Calculated properties

KScO2 (R-3m)
functional: the Bethe-Salpeter equation (on r2SCAN's bands)
Bethe-Salpeter binding energy Eb of the first singlet exciton: 0.928 eV
energy of the first bright exciton relative to the lowest singlet exciton: 0.000 meV
total oscillator strength of the lowest bright exciton: 1.80 per nm³
first bright exciton's oscillator strength in its most strongly absorbed polarisation: 2.7 per nm³
exciton singlet–triplet splitting: 179.2 meV

CuNH2 (Cmcm)
functional: the Bethe-Salpeter equation (on r2SCAN's bands)
Bethe-Salpeter binding energy Eb of the first singlet exciton: 0.719 eV
energy of the first bright exciton relative to the lowest singlet exciton: 48 meV
offset above S1 of the lowest singlet exciton that is not optically dark: 48 meV
total oscillator strength of the lowest bright exciton: 2.88 per nm³
first bright exciton's oscillator strength in its most strongly absorbed polarisation: 8.6 per nm³
exciton singlet–triplet splitting: 254.0 meV

SrGaH5 (P4/nmm)
functional: the Bethe-Salpeter equation (on r2SCAN's bands)
Bethe-Salpeter binding energy Eb of the first singlet exciton: 0.331 eV
offset above S1 of the lowest singlet exciton that is not optically dark: 331 meV
exciton singlet–triplet splitting: 15.9 meV

CsLiCl2 (P4/nmm)
functional: the Bethe-Salpeter equation (on r2SCAN's bands)
Bethe-Salpeter binding energy Eb of the first singlet exciton: 1.009 eV
energy of the first bright exciton relative to the lowest singlet exciton: 0.000 meV
offset above S1 of the lowest singlet exciton that is not optically dark: 0.000 meV
total oscillator strength of the lowest bright exciton: 7.87 per nm³
first bright exciton's oscillator strength in its most strongly absorbed polarisation: 11.8 per nm³
exciton singlet–triplet splitting: 244.9 meV

YGe2Br6F (P-6m2)
functional: the Bethe-Salpeter equation (on r2SCAN's bands)
Bethe-Salpeter binding energy Eb of the first singlet exciton: 0.255 eV
exciton singlet–triplet splitting: 1.0 meV

Rb2O (Pnma)
functional: the Bethe-Salpeter equation (on r2SCAN's bands)
Bethe-Salpeter binding energy Eb of the first singlet exciton: 0.442 eV
energy of the first bright exciton relative to the lowest singlet exciton: 249 meV
offset above S1 of the lowest singlet exciton that is not optically dark: 249 meV

Ag2InRhF8 (P-1)
functional: the Bethe-Salpeter equation (on r2SCAN's bands)
Bethe-Salpeter binding energy Eb of the first singlet exciton: 2.437 eV
energy of the first bright exciton relative to the lowest singlet: 1904 meV
total oscillator strength of the lowest bright exciton: 0.07 per nm³
first bright exciton's oscillator strength in its most strongly absorbed polarisation: 0.2 per nm³
exciton singlet–triplet splitting: 590.8 meV

Hg3(SO4)S2 (Cm)
functional: the Bethe-Salpeter equation (on r2SCAN's bands)
Bethe-Salpeter binding energy Eb of the first singlet exciton: 0.494 eV
exciton singlet–triplet splitting: 13.4 meV